Measurements on MnAlGe (P4/nmm) find an ordered moment of 1.7 μB (Cu2Sb type, for Mn, M(I) site). revTPSS gives C38-type manganese aluminum germanide an electronic DOS in a window of about ±0.4 eV centered on the Fermi energy of 0.426 states/eV per atom, a spin polarization around the Fermi energy of -8.80 % and a maximum atom-resolved spin moment of 2.022 μ_B. r²SCAN gives Bi<sub>Sr</sub> in Sr<sub>2</sub>TiTaO<sub>6</sub> (P4/mmm, tetragonal) (25% Bi-doped) an electronic DOS in a window of about ±0.4 eV centered on the Fermi energy of 0.351 states/eV per atom. LDA predicts that Ag substituting for Zn in ZnSiSb2 (R3m) (1 in 7) has an electronic DOS in a window of about ±0.4 eV centered on the Fermi energy of 0.279 states/eV per atom. GFN1-xTB (tight binding) predicts that Se<sub>S</sub> (q = 0) (site 3 of 3) in Nb<sub>2</sub>W<sub>2</sub>S<sub>3</sub>Se<sub>5</sub> (P3m1, trigonal) (36 atoms/cell) has an electronic DOS in a window of about ±0.4 eV centered on the Fermi energy of 0.545 states/eV per atom. r²SCAN gives PdNi<sub>3</sub>Si<sub>4</sub> (Pm, monoclinic) an electronic DOS in a window of about ±0.4 eV centered on the Fermi energy of 0.279 states/eV per atom. WC gives Ag<sub>Li</sub> (13-fold site) in Li<sub>2</sub>Si (R-3m, rhombohedral) (25% Ag-doped) an electronic DOS in a window of about ±0.4 eV centered on the Fermi energy of 0.199 states/eV per atom. PBEsol gives N<sub>i</sub> (q = 0) in TaNbC<sub>2</sub> (R-3m, rhombohedral) (28 atoms/cell) an electronic DOS in a window of about ±0.4 eV centered on the Fermi energy of 0.311 states/eV per atom. optB88-vdW predicts that Ta<sub>3</sub>MoSe<sub>8</sub> (P1, triclinic) (remark: doubtful) has an electronic DOS in a window of about ±0.4 eV centered on the Fermi energy of 0.576 states/eV per atom. PBE gives Br<sub>Se</sub> (site 1 of 3) in PdTeSe (P3m1, trigonal) (1-in-12 replacement) an electronic DOS in a window of about ±0.4 eV centered on the Fermi energy of 0.479 states/eV per atom. PBE predicts that Ru3IrNi2Al6 (P4mm) has an electronic DOS in a window of about ±0.4 eV centered on the Fermi energy of 0.373 states/eV per atom. LAK gives MoReS<sub>2</sub>Te<sub>2</sub> (Imm2, orthorhombic) (remark: doubtful: the average over energy may be far from the value at the Fermi level itself, and can even change the other way) an electronic DOS in a window of about ±0.4 eV centered on the Fermi energy of 0.366 states/eV per atom. SCAN predicts that Nb<sub>Ta</sub> in Mg<sub>2</sub>ScTa (Pmm2, orthorhombic) (25% Nb-doped) has an electronic DOS in a window of about ±0.4 eV centered on the Fermi energy of 0.897 states/eV per atom. PBEsol gives NbTi<sub>3</sub>O<sub>8</sub> (C2/m, monoclinic) (remark: doubtful) an electronic DOS in a window of about ±0.4 eV centered on the Fermi energy of 0.353 states/eV per atom. r²SCAN predicts that CdAg<sub>3</sub> (Pm-3m, cubic) (remark: doubtful) has an electronic DOS in a window of about ±0.4 eV centered on the Fermi energy of 0.246 states/eV per atom and a ΔH<sub>mix</sub> from the Fm-3m end members Cd and Ag of -50.93 meV atom⁻¹. r2SCAN+D4 predicts that V<sub>Ba</sub> (q = 0) in Ba<sub>3</sub>N (P-31m, trigonal) (24 atoms/cell) has an electronic DOS in a window of about ±0.4 eV centered on the Fermi energy of 0.729 states/eV per atom. PBE+D3(BJ) predicts that α-SnO (P4/nmm) (under +0.5% of biaxial strain in the (001) plane) has an electronic DOS in a window of about ±0.4 eV centered on the Fermi energy of 0.040 states/eV per atom.